| formula | case | theory | remark | binding energy E_b of the molybdenum 3d5/2 level with respect to the Fermi energy after calibration to one experimental line [eV] | Mo 3d5/2 binding energy shift relative to the substrate peak [eV] |
|---|---|---|---|---|---|
| Mo(110) surface with a 1/2 ML (2×1) oxygen overlayer in threefold sites | surface Mo atom (bonded to O and 10 Mo, and to O of the adsorbate; 1.1 Å below the adsorbate-free surface's top heavy atom) beside intact adsorbed tBuCOOH, areal coverage of 0.89 per square nanometer | RPBE ΔSCF on r2SCAN+rVV10 geometries | its lab check passed, but had no case like this | 228.15 | 0.25 |